Simulation summary

- HfTeO4 (Cmmm): RPBE (remark: doubtful) average electron effective mass 0.45 mₑ
- CoNi4Si10 (Immm), +1.2% isotropic strain within the (001) plane: DFT (PBEsol) cell length a 3.845 Å, b lattice parameter 5.404 Å, c 18.82 Å, mass per unit volume 4.879 g/cm³, average distance from each atom to its closest neighbor 2.313 Å, shortest bond length from Si to its first coordination sphere 2.297 Å
- hexagonal diamond (carbon), +1.6% isotropic strain within the (0001) plane: DFT (PBE) computed energy band gap 3.47 eV [expt.: unstrained C (diamond, Fd-3m): band gap 5.3 eV (0 K)]
- ZnSnO2 (P21/m): LDA (VWN) average electron effective mass 0.44 mₑ
- Ti3MoAl8 (Amm2), -0.75% [100] uniaxial strain: r2SCAN meta-GGA electronic DOS in a window of about ±0.4 eV centered on the Fermi energy 0.495 states/eV per atom, energy difference ΔE with respect to the unstrained lattice 0.522 meV/atom, uniaxial stress (+ tensile, − compressive) -1.309 GPa
- ordered Mg0.5Zn0.5Al2O4 (F-43m), +1.5% isotropic strain within the (111) plane: DFT (PBEsol) mean atomic volume 9.7 Å³ per atom
- Ge2Sb2Se5 (Cm): HSE06 hybrid DFT computed energy band gap 0.22 eV
- CsLaTe2 (R-3m): MACE-MPA-0+D3(BJ) (machine-learned potential) E_f -1.48 eV/atom
- Cu2InAlO5 (P63/mmc): r²SCAN+D4 mean atomic volume 11.1 Å³ per atom
- SrAu2S4 (I41/a): SevenNet-0 (machine-learned potential) (remark: without LO-TO splitting) highest Γ-point phonon frequency 358 cm^-1
- neodymium orthoferrite (Pm-3m), at 20 GPa: DFT (PBEsol) (remark: not the ground state) cell length a 3.663 Å, mass per unit volume 8.378 g/cm³, average distance from each atom to its closest neighbor 1.984 Å, shortest bond length from Nd to its first coordination sphere 2.590 Å, largest Nd–ligand distance in the first coordination shell 2.590 Å, relative change in volume ΔV/V_0 -8.040 % [expt.: NdFeO3 (orthorhombic, Pnma) at ambient pressure: density 7.01 g/cm³]
- ordered WSe0.5Te1.5 (P3m1): rev-vdW-DF2 C33 46.20 GPa, C44 15.99 GPa, Poisson's ratio (Voigt–Reuss–Hill average) 0.206
- Sn2MnO4 (Fmmm): DFT (PBEsol) magnetic moment per atom 0.00 μ_B/atom
- LaScSi2O7 (C2), +2.4% isotropic strain within the (010) plane: DFT (PBE) mean atomic volume 13.4 Å³ per atom
- GeSn4C (P3m1): DFT (PBEsol) mean atomic volume 26.5 Å³ per atom
- SnPtSe4 (P2/m): PBE+D3(BJ) (remark: doubtful) electronic DOS in a window of about ±0.2 eV centered on the Fermi energy 0.091 states/eV per atom